DFT results

formula; space group; system; theory; calculated band-gap energy [eV]
orthorhombic Cd2SeTe; C222, orthorhombic; P-4m2 configuration; HSE06@PBE; 1.14